r2SCAN run on polar orthorhombic (Pca21) ZrO₂ with Ba on 6.25% of the cation sites and compensating vacancies on 3.12% of the O sites, (111)-oriented film at +2% epitaxial strain, biaxial, one Zr₃₀Ba₂O₆₂ special quasirandom structure, uniform switching through the Pbcm phase, oxygen ions passing through the cation planes (remark: not checked against measurements; the polar phase is strongly distorted) finished: ferroelectric switching barrier = 140.9 meV per formula unit, energy of the switched state relative to the initial state, with the dopant sites unchanged = 7.4 meV per formula unit, half of the polarisation reversal 2P_s along the c-axis = 75.7 μC/cm2
r²SCAN+rVV10 run on wurtzite AlN with Ca on 4.17% of the cation sites and Ge on 4.17% of the cation sites, stress-free, one quasi-random Al44Ca2Ge2N48 cell, lowest unconstrained path found for polarization reversal in 48 formula units (remark: not checked against measurements) finished: ferroelectric switching barrier = 87.9 meV per formula unit
PBEsol run on Li-Ga co-doped wurtzite ZnO with 25% Li and 25% Ga on the cation sites, fully relaxed, one Zn₂₄Li₁₂Ga₁₂O₄₈ SQS, lowest unconstrained polarization switching pathway found for 48 f.u. (remark: not checked against measurements) finished: ferroelectric switching barrier = 41.6 meV per formula unit
LDA run on polar orthorhombic (Pca21) HfO2 with Ti on 6.25% of the cation sites, (001) film at +1% biaxial strain, one quasi-random Hf30Ti2O64 cell, uniform polarization reversal with the polar and spacer layers swapping roles (remark: not checked against measurements) finished: ferroelectric switching barrier = 41.2 meV per formula unit, energy of the switched state relative to the initial state, with the dopant sites unchanged = 0.0 meV per formula unit, half of the polarisation reversal 2P_s along the c-axis = 54.0 μC/cm2
PBEsol run on wurtzite Al0.75Sc0.25N with Zn on 4.17% of the cation sites and Si on 4.17% of the cation sites, stress-free, one quasi-random Al32Sc12Si2Zn2N48 cell, lowest unconstrained path found for polarization reversal in 48 formula units (remark: not checked against measurements) finished: ferroelectric switching barrier = 71.9 meV per formula unit
PBEsol run on Be-Sn co-doped wurtzite AlN with 8.33% Be and 8.33% Sn on the cation sites, fully relaxed, one Al₄₀Be₄Sn₄N₄₈ SQS, lowest unconstrained polarization switching pathway found for 48 f.u. (remark: not checked against measurements) finished: ferroelectric switching barrier = 83.5 meV per formula unit